Task: estimate the DFT-r2SCAN result for CaYTe2 (space group P4/mmm, no. 123).
Answer: net spin moment 0.0 μB/atom

Q: What does DFT-r2SCAN give for the (102) surface plane of YTaIr2Sb2 (space group I-42d, no. 122)?
A: The surface formation energy is 1.6 J m-2.

Q: What does DFT-HSE06 give for WMoSi2P6 (space group P-3m1, no. 164)?
A: The computed smallest direct band-gap energy E_g,dir is 0.88 eV.

Task: estimate the DFT-r2SCAN result for NaIn4 (space group I4/mmm).
Answer: average volume per atom 29 Å^3/atom

Task: estimate the Boltzmann equation in r2SCAN result for MgCo2O4 (space group P2/m, no. 10).
Answer: relative coherence contribution to the lattice thermal conductivity at 300 K (BTE, r2SCAN) 0.74 %, κ_L,max/κ_L,min at 300 K (r2SCAN, BTE) 3.74, minimum principal component of κ_ph(300 K) from the BTE at the r²SCAN level 12.53 W/mK, mean fractional phonon linewidth at T = 300 K from r²SCAN Boltzmann transport calculations 0.77 % and BTE-calculated mean phonon thermal conductivity κ_ph at 300 K using the r²SCAN functional 31.34 W/mK

Q: What does r2SCAN+U give for CuTa2O6 (space group P21/c, no. 14) (remark: without LO-TO splitting)?
A: The top zone-centre optical mode is 899 cm⁻¹.

Task: estimate the PBEsol, with HSE06's band energies result for Cs2NaPt3RhTe6 (space group R-3m, no. 166) (carriers: holes).
Answer: thermopower magnitude at a hole density of 10¹⁸ cm⁻³ from the same model 500 μV K⁻¹ and valence-band DOS mass m*_DOS based on HSE06 band energies 1.76 m0

Q: What does DFT-r2SCAN give for the (100) surface plane of ScCuAl4 (space group P4/mmm, no. 123)?
A: The surface formation energy is 1.4 J m-2.